Simulation summary

hydroxylated (001) face of anatase-phase TiO2 bearing 4.7 terminal OH groups per square nanometer, Al atom (bonded to 3 Cl, and to O of the surface) of intact adsorbed AlCl3, 0.78 nm⁻² coverage by HSE06 ΔSCF on r²SCAN+rVV10 geometries (remark: its lab check passed, but had no case like this; the real surface's full reconstruction is left out; its calibration, in a metal, may not carry over) => E_B(Al 2p3/2) (adsorbate-free surface E_vac = 0, calibrated to one experimental line) 80.21 eV
amorphous HfO2 with 6.7 F per nm², Al atom (bonded to 3 C, and to O of the surface) of intact adsorbed AlEt3, coverage 0.84 per nm² by HSE06 ΔSCF on r²SCAN+rVV10 geometries (remark: its lab check passed, but had no case like this; one small patch, and a learned potential made the glass; the surface is metastable, as it has a lower form; its calibration, in a metal, may not carry over) => E_B(Al 2p3/2) (adsorbate-free surface E_vac = 0, calibrated to one experimental line) 78.05 eV